First-principles data

Task: estimate the r2SCAN result for monoclinic TiSnS2Se2 (C2/m).
Answer: D(E) averaged from about 0.2 eV below to about 0.2 eV above EF 0.218 states/eV per atom

Q: What does PW91 give for beta-tin-type indium monoantimonide (100) (14.5 Å thick)?
A: The D(E) averaged from about 0.2 eV below to about 0.2 eV above EF is 0.510 states/eV per atom.

Task: estimate the r2SCAN result for the (111) surface of Zr3Al (Pm-3m) (10.0 Å film).
Answer: D(E) averaged from about 0.2 eV below to about 0.2 eV above EF 1.405 states/eV per atom

Q: What does PBEsol give for CoNi2Cu3 (Pmmm)?
A: The D(E) averaged from about 0.2 eV below to about 0.2 eV above EF is 0.813 states/eV per atom, the spin polarisation near the Fermi level is -55.04 % and the largest single-site spin moment (m_max) is 1.717 μ_B.

Q: What does PBE give for cubic CrIrCoPb (F-43m)?
A: The D(E) averaged from about 0.2 eV below to about 0.2 eV above EF is 0.706 states/eV per atom, the mean Fermi velocity ⟨vF⟩ is 2.119 10⁵ m/s, the spin polarisation near the Fermi level is 88.27 % and the largest single-site spin moment (m_max) is 2.705 μ_B.

Q: What does PBE give for the (001) surface of LuNi4P2 (P42/mnm) (7.1 Å film)?
A: The D(E) averaged from about 0.2 eV below to about 0.2 eV above EF is 0.867 states/eV per atom.

Task: estimate the PBE result for a (11-20) surface slab of molybdenum monophosphide (approx. thickness 10 Å, N instead of the outermost P).
Answer: D(E) averaged from about 0.2 eV below to about 0.2 eV above EF 0.744 states/eV per atom